[r²SCAN] triclinic O12 S1 Se4 Ti1 (P-1): ρ_calc = 3.924 g/cm3, nearest-neighbor distance averaged over all atoms = 1.740 Å, unit-cell parameter a = 4.756 Å, lattice parameter b = 6.576 Å, cell length c = 8.340 Å, average S-site bond length (6 nearest neighbors) = 1.945 Å
[DFT-LDA] TiMnO3 (R3c), -1.6% biaxial strain in the (0001) plane: theoretical VBM–CBM gap = 1.00 eV